{"formula": "Si32C16O48H32 supercell representing OSG (SiCOH) with one CH2 bridge per three oxygen bridges", "case": "one CO2 molecule, at one cell's bottleneck, in a ring of 8 Si, 2 C and 6 O atoms, centred 1.58 Å from the nearest atom of the undisturbed glass, closest contact O to H 2.32 Å", "xc": "r²SCAN+rVV10", "remark": "not checked against measurements; the glass is a bond-switching model", "activation energy of permeability (peak of the lowest-barrier path across the glass, gas-phase reference) [eV]": 0.34, "activation energy for diffusion, from the most stable site to the top of the easiest path through the glass [eV]": 0.78, "zero-point energy (ZPE) correction to the energy barrier for permeation [eV]": 0.03}
{"formula": "a-Si2N2O", "case": "one N2 molecule, at one cell's bottleneck, in a ring of 8 Si, 6 N and 2 O atoms, centred 1.54 Å from the nearest atom of the undisturbed glass, closest contact N to O 2.27 Å", "xc": "r²SCAN on r²SCAN+rVV10 geometries", "remark": "not checked against measurements; a learned potential made the glass; for the intact gas, which may also react with the glass", "activation energy of permeability (peak of the lowest-barrier path across the glass, gas-phase reference) [eV]": 4.74, "activation energy for diffusion, from the most stable site to the top of the easiest path through the glass [eV]": 3.82}
{"formula": "porous organosilicate glass (SiCOH) with two methyl groups to three Si (modelled as Si27C18O45H54)", "case": "one HF molecule, at one cell's bottleneck, centred 2.26 Å from the nearest atom of the undisturbed glass, closest contact H to H 2.10 Å", "xc": "r²SCAN+rVV10", "remark": "not checked against measurements; the glass is a bond-switching model; one of the path's saddles is unconfirmed, so the barrier may be too low; a lower path may be missing", "activation energy of permeability (peak of the lowest-barrier path across the glass, gas-phase reference) [eV]": -0.28, "activation energy for diffusion, from the most stable site to the top of the easiest path through the glass [eV]": 0.23, "zero-point energy (ZPE) correction to the energy barrier for permeation [eV]": 0.03}
{"formula": "a-SiO2 (1 OH per 6 Si, Si36O75H6 supercell)", "case": "one Xe atom, at one cell's bottleneck, centred 1.1 Å from the nearest atom of the undisturbed glass, closest contact Xe to H 2.69 Å", "xc": "rev-vdW-DF2 on r²SCAN+rVV10 geometries", "remark": "not checked against measurements; the glass is a bond-switching model", "activation energy of permeability (peak of the lowest-barrier path across the glass, gas-phase reference) [eV]": 1.37, "activation energy for diffusion, from the most stable site to the top of the easiest path through the glass [eV]": 1.36}
{"formula": "a-SiOCN containing 11 at.% H (Si40O40N18C10H14 cell)", "case": "one He atom, at one cell's bottleneck, in a ring of 9 Si, 1 C, 3 N and 5 O atoms, centred 2.14 Å from the nearest atom of the undisturbed glass, closest contact He to H 2.19 Å", "xc": "PBE0-D3(BJ) on r²SCAN+rVV10 geometries", "remark": "not checked against measurements; the glass is a bond-switching model", "activation energy of permeability (peak of the lowest-barrier path across the glass, gas-phase reference) [eV]": 0.25, "activation energy for diffusion, from the most stable site to the top of the easiest path through the glass [eV]": 0.30}
{"formula": "amorphous SiN:H containing 20 at.% hydrogen (modeled as Si44N62H26)", "case": "one triplet O2 molecule", "xc": "rev-vdW-DF2 on r²SCAN+rVV10 geometries", "remark": "not checked against measurements; the glass is a bond-switching model; the search can miss sites where the gas takes an electron or reacts; for the intact gas, which may also react with the glass; may be too low, as a cell with no path isn't counted; in some cells the gas is partly an ion, which semilocal DFT favours, or some of the gas's spin passes to the glass", "median permeation activation energy E_P (4 cells, maximum along the most favorable pathway through the glass, measured from the free gas) [eV]": 1.82, "median percolation barrier for diffusion through 4 glass cells, each measured from its deepest site [eV]": 1.68}
{"formula": "fluorosilicate glass (SiOF) with 7 atomic percent fluorine (model composition Si36F8O68)", "case": "one triplet O2 molecule, at one cell's bottleneck, centred 2.51 Å from the nearest atom of the undisturbed glass, closest contact O to F 2.64 Å", "xc": "PBE0-D3(BJ) on r²SCAN+rVV10 geometries", "remark": "not checked against measurements; the glass is a bond-switching model; the search can miss sites where the gas takes an electron or reacts", "activation energy of permeability (peak of the lowest-barrier path across the glass, gas-phase reference) [eV]": 0.13, "activation energy for diffusion, from the most stable site to the top of the easiest path through the glass [eV]": 0.32}
{"formula": "hydrogenated amorphous carbon (a-C:H) with 36% H (modelled as C96H54)", "case": "one Ar atom, at one cell's bottleneck, centred 1.46 Å from the nearest atom of the undisturbed glass, closest contact Ar to H 1.93 Å", "xc": "r²SCAN+rVV10", "remark": "not checked against measurements; the glass is a bond-switching model", "activation energy of permeability (peak of the lowest-barrier path across the glass, gas-phase reference) [eV]": 3.02, "activation energy for diffusion, from the most stable site to the top of the easiest path through the glass [eV]": 3.30, "zero-point energy (ZPE) correction to the energy barrier for permeation [eV]": 0.04}
{"formula": "hydrogenated amorphous SiCN with 21 atomic percent hydrogen (simulated as Si46N32C26H28)", "case": "one Xe atom, at one cell's bottleneck, in a ring of 9 Si, 4 C and 5 N atoms, centred 1.3 Å from the nearest atom of the undisturbed glass, closest contact Xe to H 2.36 Å", "xc": "r²SCAN+rVV10", "remark": "not checked against measurements; the glass is a bond-switching model", "activation energy of permeability (peak of the lowest-barrier path across the glass, gas-phase reference) [eV]": 4.79, "activation energy for diffusion, from the most stable site to the top of the easiest path through the glass [eV]": 3.85, "zero-point energy (ZPE) correction to the energy barrier for permeation [eV]": 0.02}
{"formula": "amorphous SiC:H with a hydrogen content of 42 at.% (simulation cell Si40C44H60)", "case": "one Xe atom, at one cell's bottleneck, centred 1.04 Å from the nearest atom of the undisturbed glass, closest contact Xe to H 2.36 Å", "xc": "rev-vdW-DF2 on r²SCAN+rVV10 geometries", "remark": "not checked against measurements; the glass is a bond-switching model; the top is approximate, as no saddle converged", "activation energy of permeability (peak of the lowest-barrier path across the glass, gas-phase reference) [eV]": 4.19, "activation energy for diffusion, from the most stable site to the top of the easiest path through the glass [eV]": 3.51}
{"formula": "a-Si4O5N2", "case": "one Ar atom, at one cell's bottleneck, in a ring of 7 Si, 3 N and 4 O atoms, centred 2.15 Å from the nearest atom of the undisturbed glass, closest contact Ar to O 2.57 Å", "xc": "PBE0-D3(BJ) on r²SCAN+rVV10 geometries", "remark": "not checked against measurements; a learned potential made the glass", "activation energy of permeability (peak of the lowest-barrier path across the glass, gas-phase reference) [eV]": 1.36, "activation energy for diffusion, from the most stable site to the top of the easiest path through the glass [eV]": 1.40}
{"formula": "hydrogenated amorphous SiCN with 39 atomic percent hydrogen (simulated as Si36N22C28H54)", "case": "one HF molecule, at one cell's bottleneck, in a ring of 13 Si, 10 C and 3 N atoms, centred 2 Å from the nearest atom of the undisturbed glass, closest contact H to H 1.58 Å", "xc": "r²SCAN+rVV10", "remark": "not checked against measurements; the glass is a bond-switching model; for the intact gas, which may also react with the glass", "activation energy of permeability (peak of the lowest-barrier path across the glass, gas-phase reference) [eV]": 0.00, "activation energy for diffusion, from the most stable site to the top of the easiest path through the glass [eV]": 0.79, "zero-point energy (ZPE) correction to the energy barrier for permeation [eV]": 0.05}
{"formula": "phosphosilicate glass (P/Si molar ratio 0.125, simulated as Si32P4O74)", "case": "one NO molecule, at one cell's bottleneck, in a ring of 7 Si, 2 P and 9 O atoms, centred 1.5 Å from the nearest atom of the undisturbed glass, closest contact N to O 2.16 Å", "xc": "r²SCAN+rVV10", "remark": "not checked against measurements; the glass is a bond-switching model; the search can miss sites where the gas takes an electron or reacts", "activation energy of permeability (peak of the lowest-barrier path across the glass, gas-phase reference) [eV]": 0.76, "activation energy for diffusion, from the most stable site to the top of the easiest path through the glass [eV]": 1.11, "zero-point energy (ZPE) correction to the energy barrier for permeation [eV]": 0.05}
{"formula": "a-SiBCN containing 8 at.% H (Si28B24N54C8H10 cell)", "case": "one N2 molecule, at one cell's bottleneck, in a ring of 8 Si, 3 B and 11 N atoms, centred 1.91 Å from the nearest atom of the undisturbed glass, closest contact N to H 2.21 Å", "xc": "r²SCAN on r²SCAN+rVV10 geometries", "remark": "not checked against measurements; the glass is a bond-switching model; for the intact gas, which may also react with the glass", "activation energy of permeability (peak of the lowest-barrier path across the glass, gas-phase reference) [eV]": 1.47}
{"formula": "amorphous SiO2", "case": "one H2 molecule, at one cell's bottleneck, in a ring of 7 Si and 7 O atoms, centred 2.05 Å from the nearest atom of the undisturbed glass, closest contact H to O 2.40 Å", "xc": "r²SCAN+rVV10", "remark": "not checked against measurements; a learned potential made the glass", "activation energy of permeability (peak of the lowest-barrier path across the glass, gas-phase reference) [eV]": 0.27, "activation energy for diffusion, from the most stable site to the top of the easiest path through the glass [eV]": 0.39, "zero-point energy (ZPE) correction to the energy barrier for permeation [eV]": 0.11}
{"formula": "a-Ta2O5", "case": "one H2O molecule, at one cell's bottleneck, in a ring of 5 Ta and 5 O atoms, centred 1.7 Å from the nearest atom of the undisturbed glass, closest contact H to O 1.77 Å", "xc": "r²SCAN+rVV10", "remark": "not checked against measurements; a learned potential made the glass; for the intact gas, which may also react with the glass; a lower path may be missing", "activation energy of permeability (peak of the lowest-barrier path across the glass, gas-phase reference) [eV]": 0.99, "activation energy for diffusion, from the most stable site to the top of the easiest path through the glass [eV]": 2.22, "zero-point energy (ZPE) correction to the energy barrier for permeation [eV]": 0.13}
{"formula": "a-Si3N4", "case": "one Ne atom, at one cell's bottleneck, in a ring of 6 Si and 6 N atoms, centred 1.69 Å from the nearest atom of the undisturbed glass, closest contact Ne to N 2.15 Å", "xc": "rev-vdW-DF2 on r²SCAN+rVV10 geometries", "remark": "not checked against measurements; a learned potential made the glass; bonds of the glass change; the top is approximate, as no saddle converged", "activation energy of permeability (peak of the lowest-barrier path across the glass, gas-phase reference) [eV]": 4.70, "activation energy for diffusion, from the most stable site to the top of the easiest path through the glass [eV]": 4.40}
{"formula": "amorphous hydrogenated silicon with 10 at.% hydrogen content (simulated as H12Si108)", "case": "one HCl molecule, at one cell's bottleneck, in a ring of 16 Si atoms, centred 1.29 Å from the nearest atom of the undisturbed glass, closest contact H to H 1.34 Å", "xc": "r²SCAN on r²SCAN+rVV10 geometries", "remark": "not checked against measurements; a learned potential made the glass; for the intact gas, which may also react with the glass", "activation energy of permeability (peak of the lowest-barrier path across the glass, gas-phase reference) [eV]": 2.16, "activation energy for diffusion, from the most stable site to the top of the easiest path through the glass [eV]": 1.84}
{"formula": "amorphous silicon oxycarbide with 9% C and no H (modelled as Si42C10O64)", "case": "one Ne atom, at one cell's bottleneck, in a ring of 6 Si, 1 C and 5 O atoms, centred 1.73 Å from the nearest atom of the undisturbed glass, closest contact Ne to O 2.27 Å", "xc": "r²SCAN+rVV10", "remark": "not checked against measurements; the glass is a bond-switching model", "activation energy of permeability (peak of the lowest-barrier path across the glass, gas-phase reference) [eV]": 1.10, "activation energy for diffusion, from the most stable site to the top of the easiest path through the glass [eV]": 1.26, "zero-point energy (ZPE) correction to the energy barrier for permeation [eV]": 0.04}
{"formula": "a-HfO2", "case": "one N2 molecule, at one cell's bottleneck, centred 1.68 Å from the nearest atom of the undisturbed glass, closest contact N to O 1.74 Å", "xc": "r²SCAN on r²SCAN+rVV10 geometries", "remark": "not checked against measurements; a learned potential made the glass; for the intact gas, which may also react with the glass; the gas reacts beyond the saddle; the gas is partly an ion, which semilocal DFT favours; a lower path may be missing", "activation energy of permeability (peak of the lowest-barrier path across the glass, gas-phase reference) [eV]": 5.22, "activation energy for diffusion, from the most stable site to the top of the easiest path through the glass [eV]": 4.34}
{"formula": "borophosphosilicate glass with three B and two P to 14 Si (modelled as Si28B6P4O75)", "case": "one NH3 molecule, at one cell's bottleneck, in a ring of 7 Si, 1 B, 1 P and 9 O atoms, centred 2.09 Å from the nearest atom of the undisturbed glass, closest contact H to O 2.24 Å", "xc": "PBE0-D3(BJ) on r²SCAN+rVV10 geometries", "remark": "not checked against measurements; the glass is a bond-switching model; a lower path may be missing", "activation energy of permeability (peak of the lowest-barrier path across the glass, gas-phase reference) [eV]": 0.45, "activation energy for diffusion, from the most stable site to the top of the easiest path through the glass [eV]": 1.52}
{"formula": "a-ZrO2", "case": "one Ne atom, at one cell's bottleneck, in a ring of 4 Zr and 4 O atoms, centred 1.56 Å from the nearest atom of the undisturbed glass, closest contact Ne to O 2.07 Å", "xc": "PBE0-D3(BJ) on r²SCAN+rVV10 geometries", "remark": "not checked against measurements; a learned potential made the glass", "activation energy of permeability (peak of the lowest-barrier path across the glass, gas-phase reference) [eV]": 2.75, "activation energy for diffusion, from the most stable site to the top of the easiest path through the glass [eV]": 2.36}
{"formula": "non-crystalline sp² BN", "case": "one Ne atom, at one cell's bottleneck, in a ring of 6 B and 6 N atoms, centred 1.88 Å from the nearest atom of the undisturbed glass, closest contact Ne to B 2.17 Å", "xc": "rev-vdW-DF2 on r²SCAN+rVV10 geometries", "remark": "not checked against measurements; the glass is a bond-switching model", "activation energy of permeability (peak of the lowest-barrier path across the glass, gas-phase reference) [eV]": 3.07}
{"formula": "organosilicate glass (SiCOH) with CH3/Si = 1/3 (Si30C10O55H30 model)", "case": "one Kr atom", "xc": "PBE0-D3(BJ) on r²SCAN+rVV10 geometries", "remark": "not checked against measurements; the glass is a bond-switching model", "median permeation activation energy E_P (5 cells, maximum along the most favorable pathway through the glass, measured from the free gas) [eV]": 0.71, "median percolation barrier for diffusion through 5 glass cells, each measured from its deepest site [eV]": 1.03}